First-principles data

low-density non-crystalline InGaZnO4 (mass density 5.24 g/cm³), O atom (neighbours Ga at 1.82 Å (which has 4 O), Ga at 1.87 Å (3 O), In at 2.24 Å (6 O); 3.09 Å from the defect) at an O vacancy (charge +1; the missing O was bonded to 2 Ga and 1 Zn; nearest metals Zn at 1.8 Å, Ga at 1.8 Å, Ga at 2.8 Å, Ga at 3.7 Å and In at 3.9 Å)
functional: LAK on r2SCAN geometries
remark: not checked against measurements; a learned potential made the glass; this form is never the stable one in HSE06
isotropic ¹⁷O hyperfine coupling: -50.9 MHz
principal ¹⁷O hyperfine value (smallest in size): -39.8 MHz
principal ¹⁷O hyperfine value (middle in size): -39.9 MHz
principal ¹⁷O hyperfine value (largest in size): -73.1 MHz